First-principles data

Within r2SCAN, Cs2RbIn9 in I-4m2, #119 is found to have an E_mix (ref. CsIn3 and RbIn3, both I-4m2) of -2.317 meV atom⁻¹.